DFT results

Within r2SCAN+rVV10, the 237Np Mössbauer spectrum of Cs3Np3SnS8 in R-3m is found to have an isomer shift against NpAl2 (Np) of 12 mm/s.
vanadium tungsten silicide (VWSi4) in C2/m, no. 12 was studied in r2SCAN, where its colour CIELAB (L*) equals 73, its colour CIELAB (a*) equals -4, its colour CIELAB (b*) equals -3 and its colour CIELAB (C*) equals 5.
Within r2SCAN, the Ba-Ag-Ga compound Ba2Ag5Ga4 in C2/m, no. 12 is found to have a states at the Fermi level of 0.46 per eV per atom.
Within r2SCAN shifted to the HSE06 gap + spin-orbit coupling, RbSrBiCl6 in P-31c is found to have a refractive index at 589 nm (across c) of 1.84 and a refractive index at 589 nm (along c) of 1.81.
silver magnesium neptunium sulfide (Ag2MgNpS4) in P2/m, no. 10 was studied in r2SCAN shifted to the HSE06 gap, where its refractive index at 589 nm (at 41° from a) equals 3.02, its refractive index at 589 nm (along b) equals 3.14 and its refractive index at 589 nm (at 22° from c) equals 3.37.
the Pd-Cu-Al compound Pd5Cu4Al in P4/mmm, no. 123 was studied in r2SCAN, where its resistivity times mean free path along worst axis equals 18.2 ×10⁻¹⁶ Ω m².
NiPt in Pmmn was studied in r2SCAN (remark: metallic, and in good metals electrons carry most of the heat), where its bulk over shear modulus equals 3.04, its longitudinal sound speed equals 4.56 km/s, its transverse sound speed equals 2.18 km/s, its mean sound speed equals 2.45 km/s, its Debye temperature equals 309 K and its minimum lattice thermal conductivity equals 0.89 W/(m K).
SrMgSbBr in R-3m, no. 166 was studied in r2SCAN+rVV10, where its field gradient Vzz (Br) equals -2.70 ×10²¹ V/m², its field gradient's asymmetry (Br) equals 0.00, its quadrupole coupling size (Br) equals 20.1 MHz and its highest NQR line (Br) equals 10.1 MHz.
Ti2MnPd9 in P4/mmm was studied in r2SCAN, where its mean Bader charge (Ti) equals 1.59 e, its mean Bader charge (Mn) equals 0.93 e and its mean Bader charge (Pd) equals -0.46 e.
Within r2SCAN+U, copper manganese palladium oxide (CuMnPdO4) in Imma, no. 74 is found to have a distance to the next valence band of its spin of 0.01 eV.
TlInGe2Br8 in P-1, no. 2 was studied in r2SCAN+rVV10, where its electrons per atom (filled shells, Tl 6s) equals 2.0, its band centre from the valence band top (filled shells, Tl 6s) equals -3.43 eV, its electrons per atom (filled shells, Tl 6p) equals 0.8, its electrons per atom (filled shells, In 5s) equals 0.9, its band centre from the valence band top (filled shells, In 5s) equals -6.05 eV and its electrons per atom (filled shells, In 5p) equals 1.5.
YAu2Ga4 in Pnma was studied in r2SCAN, where its energy of formation equals -0.51 eV/atom.
Sr4HgTl3 in I4/mmm was studied in r2SCAN, where its mean Bader charge (Sr) equals 1.30 e, its mean Bader charge (Hg) equals -1.23 e and its mean Bader charge (Tl) equals -1.33 e.
the Mg-Mo-Al compound Mg3Mo2Al18 in Fd-3m, no. 227 was studied in r2SCAN, where its plasma frequency equals 1.85 eV, its rms Fermi velocity equals 2.79 ×10⁵ m/s and its resistivity times mean free path equals 43.6 ×10⁻¹⁶ Ω m².
Within r2SCAN, LaGeN2 in C2/c, no. 15 is found to have an electron mass (at 4° from the normal to the ab plane) of 0.38 m_e, an electron mass (at 4° from a) of 0.70 m_e and an electron mass (along b) of 0.89 m_e.
Within r2SCAN, europium hafnium oxide (EuHfO3) in Imma, no. 74 is found to have a mean electron mass of 0.51 m_e.
Pd6Cu3Sn in P21/m was studied in r2SCAN, where its field gradient Vzz (Sn) equals 4.23 ×10²¹ V/m² and its field gradient's asymmetry (Sn) equals 0.96.
Within r2SCAN + spin-orbit coupling, FrRb2SiF7 in P4/mbm, no. 127 is found to have a valence spin splitting of 0.00 meV, a valence spin splitting coefficient α of 0.00 eV Å, a conduction spin splitting of 0.00 meV and a conduction spin splitting coefficient α of 0.00 eV Å.
Within r2SCAN+rVV10, C16H12K2O6 in P2_1/c, no. 14 is found to have a bulk modulus of 24 GPa.
Within r2SCAN, the Pt-Zn-Al compound Pt3Zn2Al in P-3m1, no. 164 is found to have a resistivity times mean free path along worst axis of 8.67 ×10⁻¹⁶ Ω m².
Within r2SCAN, the Au-Mn-Al compound Au2MnAl in P4/mmm, no. 123 is found to have a largest spin moment within a sphere of 4.08 μB.
Within r2SCAN, the Nb-Ni-Cu compound NbNiCu in Immm, no. 71 is found to have a field gradient Vzz (Nb) of 6.96 ×10²¹ V/m², a field gradient's asymmetry (Nb) of 0.04, a quadrupole coupling size (Nb) of 53.9 MHz, a highest NQR line (Nb) of 8.98 MHz, a field gradient Vzz (Ni) of 1.25 ×10²¹ V/m² and a field gradient's asymmetry (Ni) of 0.70.
the Zr-Ir-Zn compound Zr2IrZn6 in P-3m1, no. 164 was studied in r2SCAN, where its mean Bader charge (Zr) equals 1.52 e, its mean Bader charge (Ir) equals -1.47 e and its mean Bader charge (Zn) equals -0.26 e.
Within r2SCAN, the Sr-Ir-Sn compound Sr2IrSn2 in C2/m, no. 12 is found to have an interband ε2 (0.5 eV) of 49, an interband ε2 (0.75 eV) of 25, an interband ε2 (1 eV) of 14, an interband ε2 (1.25 eV) of 15, an interband ε2 (1.5 eV) of 12 and an interband ε2 (2 eV) of 13.